When Fe3Co2 (Fmmm, #69) is calculated with EAM (force field) (remark: without LO-TO splitting), the highest Γ-point phonon frequency is 308 cm^-1.
We ran PET-MAD-S 1.6 (machine-learned potential) on AlSn2VO8 (I-4) (remark: without LO-TO splitting) and found that its highest Γ-point phonon frequency is 811 cm^-1.